PBEsol ΔSCF on r²SCAN+rVV10 geometries run on α-cristobalite SiO2(101) with 4.9 single silanols per nm², surface O atom (bonded to Si, and to Mo of the adsorbate; 0.1 Å above the adsorbate-free surface's top heavy atom) beside the adsorbed product of the step O-MoOCl3* + H2O → O-MoOCl2(OH)* + HCl (earlier: MoOCl4 binds at O-H and loses Cl as HCl), coverage 0.61 per nm² (remark: its lab check passed, but had no case like this; the product may have lower forms) finished: O 1s XPS binding energy referred to the vacuum level of the surface before adsorption and calibrated to a single measured peak = 537.44 eV, XPS chemical shift of O 1s from the substrate component = -0.50 eV